Calculated properties

- InSb<sub>7</sub> (space group No. 229): DFT (PBE) (remark: doubtful: the cell and its end members may not have kept one structure) alloy formation energy referenced to the I4/mmm phases of indium and antimony -5.345 meV/atom